Calculated properties

| crystal | space group | system | functional | remark | relaxation energy (charge 0, from the geometry of charge -1) [eV] |
|---|---|---|---|---|---|
| monoclinic HfO$_{2}$ | No. 14 | Be$_{\mathrm{Hf}}$, net spin 0 μB at charge 0 and 1 μB at charge -1, in a metastable form at charge -1 | r²SCAN | it has rearranged away from the named sites; the same atoms are lower as another defect; one charge is never the lowest (negative U); from an extrapolated curve; such values missed their lab check | 2.05 |